Calculated properties

r2SCAN predicts that a (001)-oriented Na2Se2O5 surface (P21/m, No. 11) has an ionization energy of 6.22 eV.

r2SCAN gives a (001)-oriented AgIn(SO4)2 surface (C2/m, No. 12) an ionization energy of 6.06 eV.